We ran DFT (r2SCAN) on Zn(OH)Cl (Pbca) and found that its computed least direct gap is 4.23 eV.